Simulation summary

[r2SCAN] MgCdS2 (space group Pmc21), (010) surface, 14.1 Å film: IP = 6.64 eV
[r2SCAN] KMnF3, (100) film, about 9 Å thick, with Cl for the outermost F: IP = 5.87 eV
[LAK] InAl₄P₄As(11-20) slab (space group R3m), 4.0 Å film: IP = 6.20 eV
[r2SCAN] InGaNAs(11-20) slab (space group P3m1), 5.6 Å film: IP = 5.33 eV
[rVV10] TeAsI (space group P2₁/m), ultrathin sheet, 4 layers: IP = 5.57 eV
[vdW-DF3-opt2] ZnAl₄As₄Se(11-20) slab (space group R3m), 6.0 Å film: IP = 5.51 eV
[LDA] ordered ZrS₁.₇₅Se₀.₂₅, ultrathin sheet: IP = 6.58 eV
[HISS] SnI₂O₆F₂, ultrathin sheet: IP = 8.79 eV